First-principles data

compound & space group & case & functional & volume [Å³ per atom] \\
\hline
TiMo$_3$S$_4$Te$_4$ & P3m1, no. 156 & uniaxially strained by -1% along [11$\bar{2}$0] & HSE06+D3(BJ) & 20 \\
In4PAs3 & Pmm2 & - & r²SCAN+D3(BJ) & 27 \\
Cs$_2$HgTe$_2$ & I4/mmm, no. 139 & - & r²SCAN+D3(BJ) & 56 \\
YScV$_2$O$_8$ & I$\bar{4}$, no. 82 & (001) in-plane biaxial strain of -1.5% & MS-PBEl & 11 \\